Simulation summary

Calculations on Cu7Cd [Fm-3m] (at 20 GPa) with hybrid DFT (HSE06) yield a calculated band gap of 0.00 eV.

Calculations on Al3 Co1 Cu1 [I4mm] with WC yield a density of states within about 0.2 eV of the Fermi level of 0.409 states/eV per atom.

With AK13, we obtain for Al1 As2 Ga3 Sb2 [R3m] a hole mass (harmonic mean over directions) of 0.141 m_e.

Calculations on C4 Hf5 O1 [R3̄m] with HISS yield a calculated band gap of 0.00 eV.